Simulation summary

Task: estimate the r2SCAN result for orthorhombic Mo₂NbW₃ in Amm2 (ε = +2.25% along [010], all other strain components zero).
Answer: mean nearest-neighbor separation 2.737 angstrom, minimum distance from Mo to its nearest neighbors 2.716 angstrom and longest Mo–neighbour distance in the first coordination sphere 2.804 angstrom

Q: What does r2SCAN give for YLuSi2O7 in C2/m (-1.5% biaxial strain in the (100) plane, other dimensions held)?
A: The mean nearest-neighbor separation is 1.725 angstrom, the minimum distance from Y to its nearest neighbors is 2.213 angstrom and the longest Y–neighbour distance in the first coordination sphere is 2.301 angstrom.